1. a-InGaZnO4 (low density, 5.53 g/cc), O atom (bonded to 1 In, 2 Ga and 1 Zn; to 1 In and 2 Ga without the defect; 3.38 Å from the defect) at an O vacancy holding two H (charge +2; as one H on metal and a hydroxyl; the missing O was bonded to 1 Ga and 2 Zn; nearest metals Ga at 2.1 Å, Zn at 2.2 Å, Zn at 2.5 Å, Zn at 3.3 Å and Ga at 3.9 Å): HSE06 on r2SCAN geometries (remark: such values missed their lab check; a learned potential made the glass) C_Q(¹⁷O) -2.75 MHz